Calculated properties

According to r2SCAN shifted to the HSE06 gap, gamma-orthorhombic B has a refractive index at 589 nm (along a) of 3.10, a refractive index at 589 nm (along b) of 3.29 and a refractive index at 589 nm (along c) of 4.43. In experiments on B (phase not stated), the refractive index is 3.2 (at 1000 nm). In experiments on B (β-B, R-3m), the refractive index is 3.2 (at 1000 nm).

According to r2SCAN+rVV10, hexagonal francium niobium telluride FrNbTe3 in P63mc, hexagonal has a nearest neighbours (Nb–Te) of 2.71 Å and a nearest neighbours (Fr–Te) of 3.96 Å.